First-principles data

Zr2AlN MAX phase, +2% biaxial strain in the (0001) plane
functional: PET-MAD-S 1.6 (machine-learned potential)
E_strain: 11.28 meV/atom
mean in-plane stress σ∥ (positive = tensile): 5.242 GPa

Mg2CdZnO4 [C2/m], -2% biaxial strain in the (100) plane
functional: DFT (PBEsol)
E_strain: 8.113 meV/atom
mean in-plane stress σ∥ (positive = tensile): -6.341 GPa

GaAlAsSb [R3m], -2% uniaxial strain along [0001]
functional: PET-OMat-S (machine-learned potential)
E_strain: 3.353 meV/atom
uniaxial stress (tension positive): -2.040 GPa

rock-salt AlN, -4.5% biaxial strain in the (110) plane, other dimensions held
functional: MEAM (force field)
E_strain: 92.16 meV/atom
mean in-plane stress σ∥ (positive = tensile): -43.73 GPa

Ti2PtPdSi2 [Pmn21], +3% biaxial strain in the (100) plane, other dimensions held
functional: PET-OMAD-S (machine-learned potential)
E_strain: 29.57 meV/atom
mean in-plane stress σ∥ (positive = tensile): 10.26 GPa

Tl2MnCoBr6 [P-3m1], +2.25% biaxial strain in the (0001) plane
functional: PET-OMat-S (machine-learned potential)
E_strain: 2.613 meV/atom
mean in-plane stress σ∥ (positive = tensile): 0.553 GPa

InScAl2O6 [P21/c], +0.5% biaxial strain in the (001) plane
functional: DFT (r2SCAN)
E_strain: 0.493 meV/atom
mean in-plane stress σ∥ (positive = tensile): 1.439 GPa

In4S3Se3 [P2/m], +3% biaxial strain in the (001) plane
functional: PBE+D3(BJ)
E_strain: 15.72 meV/atom
mean in-plane stress σ∥ (positive = tensile): 3.342 GPa

CaMnBi2 [P4/nmm], +1.2% biaxial strain in the (100) plane
functional: MACE-MPA-0 (machine-learned potential)
E_strain: 1.619 meV/atom
mean in-plane stress σ∥ (positive = tensile): 0.755 GPa

CdZnSeTe [P3m1], -0.8% uniaxial strain along [11-20]
functional: SevenNet-0 (machine-learned potential)
E_strain: 0.223 meV/atom
uniaxial stress (tension positive): -0.297 GPa

Al4Te2SeS [P3m1], -1.5% biaxial strain in the (0001) plane
functional: r2SCAN+D4
E_strain: 4.363 meV/atom
mean in-plane stress σ∥ (positive = tensile): -1.715 GPa

YSc4GaN6 [P4mm], +2% uniaxial strain along [001]
functional: DFT (PBEsol)
E_strain: 2.785 meV/atom
uniaxial stress (tension positive): 3.901 GPa

SnSi4C5 [R3m], +2.4% biaxial strain in the (10-10) plane
functional: PET-OMAD-S (machine-learned potential)
E_strain: 18.16 meV/atom
mean in-plane stress σ∥ (positive = tensile): 10.26 GPa

Mg5AgAuZn5 [Pm], -1.5% biaxial strain in the (010) plane, other dimensions held
functional: DFT (PBEsol)
E_strain: 3.748 meV/atom
mean in-plane stress σ∥ (positive = tensile): -2.121 GPa

Nb2AsP [Imm2], -1% biaxial strain in the (001) plane
functional: AM05
E_strain: 3.853 meV/atom
mean in-plane stress σ∥ (positive = tensile): -3.627 GPa

Ni3Fe [I4/mmm], +2.4% biaxial strain in the (001) plane, other dimensions held
functional: EAM (force field)
E_strain: 20.25 meV/atom
mean in-plane stress σ∥ (positive = tensile): 11.32 GPa

Li5TaO5 [C2/m], -0.75% uniaxial strain along [100]
functional: rVV10
E_strain: 0.316 meV/atom
uniaxial stress (tension positive): -1.066 GPa

HfTi3O8 [C2/m], -3% uniaxial strain along [010]
functional: PET-MAD-S 1.6 (machine-learned potential)
E_strain: 12.29 meV/atom
uniaxial stress (tension positive): -12.21 GPa

GaAlN2 [P3m1], +1% uniaxial strain along [11-20]
functional: DFT-LDA
E_strain: 0.926 meV/atom
uniaxial stress (tension positive): 3.008 GPa

Ge7Si [P3m1], -0.5% biaxial strain in the (0001) plane
functional: MACE-MPA-0 (machine-learned potential)
E_strain: 0.614 meV/atom
mean in-plane stress σ∥ (positive = tensile): -0.869 GPa

Sn3Si7 [R3m], -1.6% biaxial strain in the (0001) plane
functional: DFT (PBEsol)
E_strain: 6.090 meV/atom
mean in-plane stress σ∥ (positive = tensile): -2.517 GPa

ScInAl2N4 [Pm], +0.5% biaxial strain in the (100) plane
functional: DFT (PBEsol)
E_strain: 0.492 meV/atom
mean in-plane stress σ∥ (positive = tensile): 1.442 GPa

ZnSiO3 [Imm2], +2.4% uniaxial strain along [100]
functional: SevenNet-l3i5+D3(BJ) (machine-learned potential)
E_strain: 5.562 meV/atom
uniaxial stress (tension positive): 8.254 GPa

Ag5CuSn2 [Pmm2], -3% biaxial strain in the (100) plane, other dimensions held
functional: DFT (PBE)
remark: doubtful
E_strain: 20.50 meV/atom